amorphous SiO2 with 4.1 OH/nm², reaction O-H* + (O)2Hf(C5H5)(NMe2)* → (O)3Hf(C5H5)* + HNMe2 (later ligand exchange; following O-H* + HfCp(NMe2)3 → O-Hf(C5H5)(NMe2)2* + HNMe2 and then O-H* + O-Hf(C5H5)(NMe2)2* → (O)2Hf(C5H5)(NMe2)* + HNMe2; the grafted Hf is bonded to two O of the surface), 1.45 nm² surface cell
functional: r²SCAN+rVV10
remark: one patch of a glass that a learned potential made
transition-state interatomic distance of the H–N bond made in the reaction: 1.58 Å
transition-state interatomic distance of the Hf–O bond made in the reaction: 2.30 Å
transition-state interatomic distance of the O–H bond broken in the reaction: 1.25 Å
transition-state interatomic distance of the Hf–N bond broken in the reaction: 2.15 Å
minimum possible magnitude of the imaginary frequency at the saddle point: 1520 1/cm